{"formula": "ScTi2InN", "sg": "P4/mmm", "xc": "optPBE-vdW", "remark": "doubtful: the cell and its end members may not have kept one structure", "excess enthalpy over a mechanical mixture of Pm-3m Ti3InN and Pm-3m Sc3InN [meV atom⁻¹]": 23.04}